With PBEsol, we obtain for a neutral As-on-P antisite (site 5 of 6) in Ga2Al2P3As (P1) (32-atom cell) a calculated largest energy gap near the Fermi level of 1.219 eV and a calculated occupied-unoccupied gap of 1.219 eV. Calculations on Au substituting for Nb in LiNbO2 (P63/mmc) (1 in 8) with HSE12s (remark: doubtful) yield a calculated largest energy gap near the Fermi level of 0.582 eV. With HSE06, we obtain for neutral H at an interstitial site (H(i)) in ordered Ga0.4Al0.6As0.8Sb0.2 (Imm2) (periodic cell with 30 atoms) a calculated largest energy gap near the Fermi level of 1.333 eV and a calculated occupied-unoccupied gap of 0.000 eV. With HSE06, we obtain for K2B2S7 (P-1) a calculated largest energy gap near the Fermi level of 3.761 eV and a calculated occupied-unoccupied gap of 3.761 eV. With r²SCAN+rVV10, we obtain for a neutral In vacancy (site 4 of 7) in In7GaSe6S2 (P1) (32-atom cell) a calculated largest energy gap near the Fermi level of 0.941 eV and a calculated occupied-unoccupied gap of 0.000 eV. Measurements on undoped CaTiO3 (Pnma) find a band gap of 3.5 eV (approximate value). With PBEsol, we obtain for Ti-site Ta (TaTi) in perovskite calcium titanate (Pnma) (Ta doping level: 25%) (remark: doubtful) a calculated largest energy gap near the Fermi level of 2.747 eV. Calculations on ordered CsCl0.75Br0.25 (Pm-3m) with HSE06 yield a calculated largest energy gap near the Fermi level of 5.772 eV and a calculated occupied-unoccupied gap of 5.772 eV. With rVV10, we obtain for ordered Cd0.5Hg0.5Te (P2_1/c) a calculated largest energy gap near the Fermi level of 0.583 eV and a calculated occupied-unoccupied gap of 0.583 eV. Calculations on Na2GaI3 (C2/m) with RS-DDH yield a calculated largest energy gap near the Fermi level of 3.956 eV and a calculated occupied-unoccupied gap of 3.956 eV. With PBEsol, we obtain for Cd-site In (InCd) (site 1 of 5) in Cd5ZnSe6 (P1) (on 1 of 10 sublattice sites) a calculated largest energy gap near the Fermi level of 0.387 eV and a calculated occupied-unoccupied gap of 0.000 eV. With PBEsol, we obtain for N-site As (AsN) (4-fold site) in Hf2N2O (P2_1/m) (on 1 of 16 sublattice sites) a calculated largest energy gap near the Fermi level of 0.952 eV and a calculated occupied-unoccupied gap of 0.952 eV. Calculations on F-site S (SF) in LiF2H (R-3m) (on 1 of 16 sublattice sites) with HSE06 yield a calculated largest energy gap near the Fermi level of 5.468 eV, a calculated occupied-unoccupied gap of 0.000 eV, a total magnetic moment per cell of 1 Bohr magnetons and a maximum atom-resolved spin moment of 0.562 Bohr magnetons. Calculations on Br substituting for Te in Rb2NaLiTe2 (P-4m2) (1 in 8) with HSE06 yield a calculated largest energy gap near the Fermi level of 2.503 eV and a calculated occupied-unoccupied gap of 0.000 eV. Calculations on α-lanthanum metaborate with HISS yield a calculated largest energy gap near the Fermi level of 8.428 eV and a calculated occupied-unoccupied gap of 8.428 eV. With r2SCAN, we obtain for Ag2AlBSe4 (I-4) a calculated largest energy gap near the Fermi level of 1.797 eV and a calculated occupied-unoccupied gap of 1.797 eV. With HSE06, we obtain for the neutral Te vacancy (Vac(Te)) (site 4 of 4) in MoVTe4 (P-3m1) (periodic cell with 36 atoms) a calculated largest energy gap near the Fermi level of 0.273 eV, a calculated occupied-unoccupied gap of 0.273 eV, a total magnetic moment per cell of 8 Bohr magnetons and a maximum atom-resolved spin moment of 1.509 Bohr magnetons.